Computed values

Task: estimate the ωB97M-V//ωB97X-D3(BJ) result for gaseous CuCl(N2) (name: chloro(dinitrogen)copper).
Answer: Cl 3p character of the vertically ionized orbital 71 %, Cu 3d character of the vertically ionized orbital 26 % and r_rms of the orbital vacated on vertical ionisation 1.5 Å

Task: estimate the ωB97M-V//ωB97X-D3(BJ) result for gaseous NiCl2(NHMe2) (name: dichloro(dimethylamine)nickel) (remark: spin-contaminated).
Answer: Cl 3p character of the vertically ionized orbital 38 %, N 2p character of the vertically ionized orbital 28 %, Ni 3d character of the vertically ionized orbital 20 %, H 1s character of the vertically ionized orbital 5 % and r_rms of the orbital vacated on vertical ionisation 2.1 Å

Q: What does ωB97M-V//ωB97X-D3(BJ) give for gaseous WCl5(NCO) (name: pentachloro(isocyanato)tungsten)?
A: The Cl 3p character of the vertically ionized orbital is 100 % and the r_rms of the orbital vacated on vertical ionisation is 2.3 Å.

Q: What does ωB97M-V//ωB97X-D3(BJ) give for gaseous ScCl3(NCMe) (name: (acetonitrile)trichloroscandium)?
A: The Cl 3p character of the vertically ionized orbital is 100 % and the r_rms of the orbital vacated on vertical ionisation is 2.5 Å.

Task: estimate the ωB97M-V//ωB97X-D3(BJ) result for gaseous InCl3(OH2) (name: aquatrichloroindium).
Answer: Cl 3p character of the vertically ionized orbital 99 % and r_rms of the orbital vacated on vertical ionisation 1.8 Å

Task: estimate the ωB97M-V//ωB97X-D3(BJ) result for gaseous CCl2 (name: dichloromethylene).
Answer: Cl 3p character of the vertically ionized orbital 36 %, C 2p character of the vertically ionized orbital 36 %, C 2s character of the vertically ionized orbital 24 % and r_rms of the orbital vacated on vertical ionisation 1.6 Å

Q: What does ωB97M-V//ωB97X-D3(BJ) give for gaseous AlCl3(PH3) (name: trichloro(phosphine)aluminium)?
A: The Cl 3p character of the vertically ionized orbital is 100 % and the r_rms of the orbital vacated on vertical ionisation is 2.3 Å.